Calculated properties

Sm2CoAlO6 (P21/c)
functional: Boltzmann equation in r2SCAN+U
κ_l,avg at room temperature from r²SCAN+U: 7.75 W m⁻¹ K⁻¹
wave-like tunneling fraction of the lattice thermal conductivity at room temperature from the Boltzmann transport equation with r2SCAN+U: 6 %
κ_lat along the lowest-conductivity axis (T = 300 K, BTE, r²SCAN+U): 7.18 W m⁻¹ K⁻¹
r2SCAN+U Boltzmann-transport phonon thermal conductivity anisotropy factor (highest/lowest direction) at room temperature: 1.14
average frequency-normalised phonon broadening at room temperature at the r2SCAN+U level: 1.8 %

LaCo₃O₆ (C2/m), temperature: 300
functional: Boltzmann equation in r2SCAN+U
κ_l,avg at room temperature from r²SCAN+U: 31.6 W m⁻¹ K⁻¹
κ_lat along the lowest-conductivity axis (T = 300 K, BTE, r²SCAN+U): 12.21 W m⁻¹ K⁻¹
r2SCAN+U Boltzmann-transport phonon thermal conductivity anisotropy factor (highest/lowest direction) at room temperature: 3.75
average frequency-normalised phonon broadening at room temperature at the r2SCAN+U level: 0.5 %
wave-like tunneling fraction of the lattice thermal conductivity at room temperature from the Boltzmann transport equation with r2SCAN+U: 1 %

CuCoO₂ delafossite, temperature: 300
functional: Boltzmann equation in r2SCAN+U
κ_l,avg at room temperature from r²SCAN+U: 118.4 W m⁻¹ K⁻¹
κ_lat along the lowest-conductivity axis (T = 300 K, BTE, r²SCAN+U): 117.08 W m⁻¹ K⁻¹
r2SCAN+U Boltzmann-transport phonon thermal conductivity anisotropy factor (highest/lowest direction) at room temperature: 1.03
mean phonon Γ/ω at room temperature (r2SCAN+U BTE): 1.1 %
wave-like tunneling fraction of the lattice thermal conductivity at room temperature from the Boltzmann transport equation with r2SCAN+U: 0.0 %

Ac₂CoAlO₆ (Fm-3m), temperature: 300
functional: Boltzmann equation in r2SCAN+U
κ_l,avg at room temperature from r²SCAN+U: 10.45 W m⁻¹ K⁻¹